Q: What does CCSD(T)//ωB97X-D3(BJ) give for the gas-phase dissociation AlH2(OtBu) → AlH2 + OtBu (remark: not checked against measurements)?
A: The bond dissociation energy at 0 K is 5.10 eV.

Task: estimate the RPBE//rev-vdW-DF2 result for the Ru(10-11) surface reaction Cp → cyclo[CCHCHCHCH] + H (all species adsorbed).
Answer: activation barrier from the adsorbed reactant 0.68 eV

Q: What does LAK on r2SCAN geometries give for P-doped Si3Ge (P-4m2, 6.25% of Ge sites substituted, 7.5×10²⁰ cm⁻³) (ordered alloy, neutral dopants in a periodic supercell, undoped r2SCAN lattice parameters, without SOC) (remark: not checked against measurements)?
A: The number of free electrons per dopant is 1.

Task: estimate the HSE06 (partly with r2SCAN force constants) + T-matrix and Boltzmann transport result for Sc on In's site in ZnInGaO4 in R3m (ordered model, neutral, 1e20 defects/cm³) (remark: the same calculation in r2SCAN missed its lab check; the real, disordered material conducts heat much less well).
Answer: lattice thermal conductivity at 300 K (perpendicular to c) 26.7 W/(m K) and lattice thermal conductivity at 300 K (along c) 18.9 W/(m K)

Task: estimate the HSE06-D3(BJ)//r2SCAN+rVV10 result for the reaction O-H* + MoCl5 → O-MoCl4* + HCl at a full inhibitor layer of butyl(dimethylamino)dimethylsilane (bound by SiMe2(nBu)(NMe2) + H* → SiC6H15* + C2H7N; 2.7 per nm²), less one molecule per cell, on amorphous Al2O3 with 7.2 OH/nm² (1.11 nm² surface unit cell) (remark: not checked against measurements; one patch of a glass that a learned potential made; the reference layer relaxed to a lower form; the separated products may be too high; the slab has a lower form).
Answer: reaction energy (from the separated reactants to the separated products) -0.92 eV

Task: estimate the RPBE//r2SCAN+rVV10 result for the reaction Si2Cl6 → Si2Cl3* + Cl* + Cl* + Cl* (in which further bonds part too) on bare W(110) surface (1.13 nm² surface unit cell) (remark: not checked against measurements; other bonds change too).
Answer: reaction energy (from the separated reactants to the adsorbed products, with the surface annealed) -3.68 eV

Q: What does harmonic transition-state theory on RPBE//rev-vdW-DF2 give for surface decomposition of CH3CO* to CH2CO* + H* on the Si termination of CoSi2(111)?
A: The log10 of the forward rate constant in s⁻¹ (200 °C) is -0.6, the log10 of the forward rate constant in s⁻¹ (300 °C) is 1.7, the log10 of the forward rate constant in s⁻¹ (400 °C) is 3.4 and the log10 of the backward rate constant in s⁻¹ (300 °C, per site at unit coverages) is 3.6.

Q: What does PBEsol give for a cluster of 5 Bi atoms on graphene (lowest-energy structure found, unreacted with the surface) (remark: the same calculation in r2SCAN+rVV10 missed its lab check)?
A: The binding energy per atom against isolated adatoms (positive if bound) is 2.24 eV, the energy to detach one atom as an isolated adatom is 1.63 eV, the binding energy per atom against free atoms (positive if bound) is 2.28 eV and the energy to split into adsorbed clusters of 3 and 2 atoms is 2.55 eV.

Task: estimate the RPBE on rescaled rev-vdW-DF2 geometries result for outward diffusion of O at the Ru/Si-terminated CsCl-type RuSi(110) surface (absorbed O (up to 2.15 Å deep) to adsorbed, each in its lowest-energy site, 1.4 atoms/nm²) (remark: not checked against measurements).
Answer: overall barrier (without zero-point energy) 0.10 eV

Q: What does LDA give for Hf0.5Zr0.5O2:Ce (Pca2₁, Ce on 9.38% of cation sites) (fully relaxed, single Zr15Hf14Ce3O64 SQS)?
A: The lattice constant a is 5.222 Å, the lattice constant b is 5.038 Å and the lattice constant c is 5.061 Å.

Q: What does LDA give for a 4-layer stack of InSe in AbbA BccB CbbC BccB stacking (stacking sequence read from the bottom up, capital letters denote anions) (remark: not checked against measurements)?
A: The mean electrostatic potential at layer 2's atoms minus layer 1's (from the bottom) is 2.3 mV, the mean electrostatic potential at layer 3's atoms minus layer 2's (from the bottom) is 1.0 mV and the mean electrostatic potential at layer 4's atoms minus layer 3's (from the bottom) is -18.1 mV.

Q: What does CCSD(T)//PBE0-D3(BJ) give for the gas-phase reaction ZnEt2(CO) → ZnEt2 + CO (remark: not checked against measurements; a ligand is only loosely held)?
A: The bond dissociation enthalpy at 298 K is 6.1 kJ/mol.

Task: estimate the transition-state theory with Eckart tunneling on PBE0-D3(BJ)//ωB97X-D3(BJ) result for the gas-phase addition MoO2Cl2 + H2 → Mo(OH)2Cl2 (remark: not checked against measurements; needs a change of spin, so may be far slower; may be far slower at low pressure; a path in another spin may be far faster).
Answer: log10 of the rate constant in cm³ molecule⁻¹ s⁻¹ (100 °C, singlet path, high-pressure limit) -37.3, log10 of the rate constant in cm³ molecule⁻¹ s⁻¹ (200 °C, singlet path, high-pressure limit) -33.0, log10 of the rate constant in cm³ molecule⁻¹ s⁻¹ (300 °C, singlet path, high-pressure limit) -29.6 and log10 of the rate constant in cm³ molecule⁻¹ s⁻¹ (400 °C, singlet path, high-pressure limit) -27.2

Task: estimate the HSE06 result for interstitial Fe in monoclinic HfO2 in P21/c (charge +2, spin 2, about Ci symmetry, nucleus: O with 4 Hf at 2.17 to 2.28 Å, 2.57 Å from the atom with the most spin, mean of 2 alike).
Answer: isotropic ¹⁷O hyperfine coupling a -3.99 MHz, axial ¹⁷O hyperfine coupling b (A∥ = a + 2b) -1.43 MHz, net spin on the atom (in its Voronoi cell) 0.023 electrons, net s spin on the atom (in its PAW sphere) 0.002 electrons and net p spin on the atom (in its PAW sphere) 0.019 electrons

Task: estimate the PBEsol result for an isolated Cu adatom at the B-type step (triangular microfacet) on Ir(111) (remark: the same calculation in r2SCAN+rVV10 missed its lab check on metal adatoms).
Answer: adsorption energy at the step's foot, from the free atom (negative if bound) -4.296 eV

Q: What does transition-state theory on rev-vdW-DF2//r2SCAN+rVV10 give for the reaction [C4H7O]* + Mo(CO)6 → [C4H7O]Mo(CO)5* + CO at a full inhibitor layer of butanal (bound by butanal → C4H7O* + ½ H2; 5.9 per nm²) on bare Mo(110) surface (1.54 nm² slab cell, gas phase at 10 Pa) (remark: not checked against measurements; from a constrained structure, not a true saddle; with estimated vibrations)?
A: The Arrhenius activation energy of the reaction from the adsorbed state (250 °C) is 4.00 eV, the log10 of the rate constant of the reaction from the adsorbed state in s⁻¹ (250 °C) is -29.5 and the log10 of the reaction probability per collision (250 °C) is -43.3.

Q: What does ωB97M-V//ωB97X-D3(BJ) give for the gas-phase dissociation Si(SiMe3)F3⁻ → SiF3⁻ + SiMe3 (remark: not checked against measurements; the ion is at best metastable; a dipole-bound anion wouldn't show in this basis)?
A: The dissociation energy at 0 K is 0.81 eV.

Task: estimate the r2SCAN+rVV10 result for the band of the N-H stretch of weakly hydrogen-bonded NH bonded to two Si (one mode per cell) at the reacting site before the step N-MoF5* + N2H4 → N-MoF4(NHNH2)* + HF (earlier: MoF6 binds at N-H and loses F as HF; one surface proton had also moved) on β-Si3N4(0001) surface terminated with 6.0 NH2 and 6.0 NH per nm² (1.5 nm² supercell) (remark: such values missed their lab check in r2SCAN+rVV10; rough for a hydrogen-bonded group).
Answer: anharmonic wavenumber (Morse estimate) 3182 cm-1

Task: estimate the r²SCAN result for Pd substituting for Ta in amorphous Ta2N (site-averaged) (remark: not checked against measurements; a learned potential made the glass; only 2 sites gave a value; sites were chosen for an easy hop of the host's atom).
Answer: barrier to hop into a neighbouring Ta vacancy 0.25 eV

Task: estimate the B3LYP-D4/C-PCM with no outer waters result for [Co(HO2)3(H2O)3]− in water (octahedral, quartet, ligand bound by 3 O, protonated at O ×3; ligand, in any protonation state: peroxide).
Answer: O-H bond length of the most positive H 0.969 Å, zero-point energy 324.7 kJ/mol and coordination number of Co 6

Task: estimate the ωB97M-V/C-PCM//B3LYP-D4 with no outer waters and a literature proton hydration energy result for the aqueous equilibrium [Ru(C6H5N3)(H2O)5]²⁺ ⇌ [Ru(C6H4N3)(H2O)5]⁺ + H⁺ (ligand, in any protonation state: benzotriazole) (remark: the same calculation in ωB97M-V/SMD missed its lab check).
Answer: pKa at 25 °C -0.2

Task: estimate the DD-r2SCAN result for a substitutional Mn dopant (MnSi) in elemental silicon (Si) (lowest-energy configuration for each charge state).
Answer: transition level above valence band (-1/-2) 1.03 eV, pressure coefficient of the transition level's height above the valence band (-1/-2) 7 meV/GPa and pressure coefficient of the transition level's depth below the conduction band (-1/-2) -24 meV/GPa

Task: estimate the optB86b-vdW on r2SCAN geometries result for W_{i} diffusion in zirconium boride (ZrB2) in P6/mmm, No. 191 (remark: not checked against measurements; a lower path may be missing).
Answer: migration barrier (within the (001) plane) 2.24 eV, upper bound on the migration barrier (in all three dimensions) 2.33 eV and migration barrier as a true interstitial, never resting on a host atom's site 1.92 eV

Q: What does r2SCAN+rVV10 give for N2H4 adsorbed on α-cristobalite SiO2(101) with 2.4 × 10¹⁴ OSiMe3 and 2.4 × 10¹⁴ OH per cm² (coverage 0.61 × 10¹⁴ cm⁻², molecular state) (remark: not checked against measurements; one of several forms of this termination)?
A: The adsorption energy (negative if bound) is -0.90 eV.